Crystal; System; Theory; Remark; out-of-plane IR intensity per cell [km/mol]
amorphous SiO2 with 4.1 OH/nm²; band of the O-H stretch of hydrogen-bonded OH bonded to Hf and Si (one mode per cell) at the reacting site before the step O-H* + O-HfBr3* → (O)2HfBr2* + HBr (earlier: HfBr4 binds at O-H and loses Br as HBr), 1.5 nm² cell; GGA-PBEsol; "not checked against measurements; one small patch, and a learned potential made the glass"; 52
amorphous InGaZnO4 with 6.9 OH per nm²; "band of the bend of OH bonded to Ga and In (mixed with the bend of OH bonded to two Zn; the 3rd highest in wavenumber of 4 such; one mode per cell) at the reacting site after the step O-H* + WF6 → O-WF5* + HF, 1.2 nm² cell"; GGA-PBEsol; "not checked against measurements; one small patch, and a learned potential made the glass; the product may have lower forms"; 1.3
adsorbate-free Ir(111); band of the symmetric Si-C stretch of CH3 bonded to Si (one mode per cell) at the reacting site after the step SiHMe3 → SiMe3* + H*, 1.0 nm² cell; rev-vdW-DF2; "not checked against measurements; the product may have lower forms"; 9.4
hydroxylated monoclinic HfO2(-111) slab carrying 2.3 bridging and 2.3 terminal OH groups per square nanometer; band of the O-H stretch of OH bonded to two Hf (2 modes per cell) at the reacting site before the step O-H* + HfCp2Cl2 → O-Hf(C5H5)2Cl* + HCl, 1.3 nm² cell; rev-vdW-DF2; "not checked against measurements; other bonds also changed, which the equation doesn't show"; 15